Simulation summary

1. gallium nitride (F-43m, no. 216), under uniaxial tension along [110], all other stress components relaxed: r2SCAN distance between the Ga-N neighbours that the load stretches most (at 0% tensile strain) 1.950 Å, distance between the Ga-N neighbours that the load stretches most (at 1% tensile strain) 1.956 Å, distance between the Ga-N neighbours that the load stretches most (at 2.5% tensile strain) 1.966 Å, distance between the Ga-N neighbours that the load stretches most (at 5% tensile strain) 1.982 Å, distance between the Ga-N neighbours that the load stretches most (at 7.5% tensile strain) 2.000 Å, distance between the Ga-N neighbours that the load stretches most (at 10% tensile strain) 2.020 Å